First-principles data

| Formula | Symmetry | Case | Functional | Remark | Result |
|---|---|---|---|---|---|
| HfTi2C2N | I4mm | (110) surface, 6.6 Å film | r2SCAN+SOC | - | electronic DOS in a window of about ±0.2 eV centered on the Fermi energy 0.263 states/eV per atom |
| cubic HfMnIr2 | Fm-3m, cubic | - | v2-sregTM | - | electronic DOS in a window of about ±0.2 eV centered on the Fermi energy 0.272 states/eV per atom; mean Fermi speed 4.100 10⁵ m/s; spin polarization ratio near the Fermi energy 9.15 %; largest single-site spin moment (m_max) 3.896 μB |
| Mg5Pt3 | I4/mcm | (101) surface, 11.7 Å film | HISS | doubtful | electronic DOS in a window of about ±0.2 eV centered on the Fermi energy 0.345 states/eV per atom |
| ScRhAu2 | I-4m2 | (100) surface, 4.0 Å film | SG4 | doubtful | electronic DOS in a window of about ±0.2 eV centered on the Fermi energy 0.489 states/eV per atom |
| monoclinic ScZr2Au6 (010) | C2/m, monoclinic | d_slab = 7.7 Å | HSE | - | electronic DOS in a window of about ±0.2 eV centered on the Fermi energy 0.434 states/eV per atom |
| tetragonal LaScAl2 | P4/mmm, tetragonal | - | GGA-PBEsol | - | electronic DOS in a window of about ±0.2 eV centered on the Fermi energy 0.527 states/eV per atom; mean Fermi speed 4.009 10⁵ m/s |
| hexagonal Zr4C2SbS (11-20) | P-6m2, hexagonal | d_slab = 8.5 Å | HSE | - | electronic DOS in a window of about ±0.2 eV centered on the Fermi energy 0.410 states/eV per atom |
| trigonal ZrNb2MoN4 (11-20) | P3m1, trigonal | d_slab = 7.5 Å | r²SCAN | - | electronic DOS in a window of about ±0.2 eV centered on the Fermi energy 0.405 states/eV per atom |